Within r2SCAN meta-GGA, tetragonal TaRhPt<sub>2</sub> (P4/mmm) is found to have a Drude plasma energy ħΩ_p of 2.73 eV, a Fermi-surface rms average of v<sub>F</sub> of 4.91 ×10⁵ m/s, a ρ<sub>0λ</sub> product of 38.0 ×10⁻¹⁶ Ω m², a minimum plasma frequency of 2.53 eV, a maximum Drude plasma frequency of 3.10 eV and a ρλ along the most favorable axis of 31.1 ×10⁻¹⁶ Ω m². Sr6P3S (P21/c) was studied in r2SCAN+rVV10, where its Drude plasma energy ħΩ_p equals 0.68 eV, its Fermi-surface rms average of v<sub>F</sub> equals 1.74 ×10⁵ m/s, its ρ<sub>0λ</sub> product equals 222 ×10⁻¹⁶ Ω m², its minimum plasma frequency equals 0.45 eV, its maximum Drude plasma frequency equals 0.98 eV and its ρλ along the most favorable axis equals 109 ×10⁻¹⁶ Ω m². Within r2SCAN meta-GGA, tetragonal CaNiAuSi<sub>2</sub> (I-4m2) is found to have a Drude plasma energy ħΩ_p of 5.07 eV, a Fermi-surface rms average of v<sub>F</sub> of 5.78 ×10⁵ m/s, a ρ<sub>0λ</sub> product of 11.9 ×10⁻¹⁶ Ω m², a minimum plasma frequency of 5.00 eV, a maximum Drude plasma frequency of 5.21 eV and a ρλ along the most favorable axis of 11.4 ×10⁻¹⁶ Ω m². orthorhombic YSc<sub>2</sub>Se<sub>3</sub> (Immm) was studied in r2SCAN meta-GGA, where its Drude plasma energy ħΩ_p equals 4.92 eV, its Fermi-surface rms average of v<sub>F</sub> equals 6.05 ×10⁵ m/s, its ρ<sub>0λ</sub> product equals 12.9 ×10⁻¹⁶ Ω m², its minimum plasma frequency equals 3.79 eV, its maximum Drude plasma frequency equals 5.71 eV and its ρλ along the most favorable axis equals 9.84 ×10⁻¹⁶ Ω m².